DFT results

ωB97X-D3(BJ) predicts that gaseous WO2H(OiPr)⁺ (doublet, cation of: hydrido(isopropoxo)dioxotungsten) has a largest O–W–O bond angle of 112 deg.